Crystal, Case, Theory, Remark, Result
SrHfO3 in its perovskite form, "(111) layer, -2% equibiaxial strain, P21/c monodomain, pc axes a ≤ b ≤ c, constant-strain conditions at 0 K", PBEsol, not checked against measurements, minimum principal static relative permittivity 24.1; median eigenvalue of the static permittivity tensor εs 24.9; static dielectric constant εs (largest principal component) 29.8
CH3CHNH adsorbed on Rh(111), -, r2SCAN+rVV10//rev-vdW-DF2, the same calculation in rev-vdW-DF2 missed its lab check on binding energies; the slab's lower magnetic state isn't used, Gibbs adsorption energy within the harmonic approximation at 200 °C and 10 Pa -0.52 eV; Gibbs adsorption energy within the harmonic approximation at 300 °C and 10 Pa -0.24 eV; Gibbs adsorption energy within the harmonic approximation at 400 °C and 10 Pa 0.03 eV
the reaction NbCp(CO)* → Nb(CO)* + (Cp)* on Si-terminated NbSi2(10-12), -, optB88-vdW//rev-vdW-DF2, this method puts whole depositions too far uphill; the surface itself rearranges, reaction energy with each species adsorbed separately 1.50 eV
gas-phase reaction MoCl5 + HI → MoCl4I + HCl, -, ωB97M-V//ωB97X-D3(BJ), this method missed its lab check on activation energies, H(TS) − H(separated reactants) at 298 K on the doublet (S = 1/2) surface 28.2 kJ mol⁻¹
clean CoSi2(111) surface with Si–Co–Si trilayer termination, "F atom (bonded to Si of the surface) of reacted WF6 (split into F5W (on Co and Si) and F (on Si)), 0.91 nm⁻² coverage", r2SCAN ΔSCF on r2SCAN+rVV10 geometries, not checked against measurements; other products may be lower, "BE(F 1s) + Φ(adsorbate-free surface) − BE(F 1s, F bonded to W in WF6 gas) -3.60 eV; initial-state term of ΔEB(F 1s) relative to F attached to W in WF6 gas, after adding the work function Φ of the adsorbate-free surface -1.33 eV; screening term in ΔEB(F 1s) relative to W-bound F in WF6(g), with the adsorbate-free work function φ added to the Fermi-referenced EB -2.27 eV"
SiHBr⁻(g) → SiBr⁻(g) + H(g), -, ωB97M-V//ωB97X-D3(BJ), not checked against measurements, energy change on dissociation at 0 K 3.07 eV
H3PO4-assisted hydrolysis of the Si-Br bond of Si(SiH3)3-Br (cluster model of halogen-etched Si) in water, "3 additional explicit H₂O, etchant at 1 mol L⁻¹, associative reaction path", PBE0-D3(BJ)/SMD//B3LYP-D4, "this method missed its lab check; the change with temperature is unreliable; rough, as its top isn't a saddle", lg(k/s⁻¹) per bond from Eyring theory at 80 °C and c(etchant) = 1 mol/L 5.2; lg(k/s⁻¹) per bond from Eyring theory at 160 °C and c(etchant) = 1 mol/L 4.9
"Cu cluster with 5 atoms on θ-TaN(0001), the next N sites being fully occupied by NH", unreacted on the surface, RPBE, the same calculation in r2SCAN+rVV10 missed its lab check; a lower flat form between the capping groups may have been missed; an idealized termination, energy of the heaped or upright form less the flat-lying form -0.78 eV